First-principles data

a single W adatom on the Pd(100) surface was studied in GGA-PBEsol, where its distance to the nearest Pd atom (at the easiest hop's saddle) equals 2.24 Å, its height above the clean surface's outermost atom (at the easiest hop's saddle) equals 1.41 Å, its Bader charge (at the easiest hop's saddle) equals 0.77 e and its magnitude of its Hirshfeld spin moment (at the easiest hop's saddle) equals 1.15 μB.